Computed values

RPBE on rescaled rev-vdW-DF2 geometries predicts that interstitial hydrogen just below the aluminum-terminated (110) surface of Al3Ti (hydrogen overlayer of 10.0 atoms/nm² (7 per cell), most loosely bound atom at its most stable interstitial site within a depth of 2.15 Å, others left adsorbed) (remark: the same calculation in rev-vdW-DF2 missed its lab check on pure metals) has an energy relative to H on the surface of 0.32 eV.

BEEF-vdW on rescaled rev-vdW-DF2 geometries predicts that interstitial hydrogen just below the aluminum-terminated (100) surface of NiAl (1.5 H nm⁻², minimum-energy site for 2.15 Å ≤ depth ≤ 4.3 Å) (remark: the same calculation in rev-vdW-DF2 missed its lab check on pure metals) has an energy relative to H on the surface of 1.47 eV.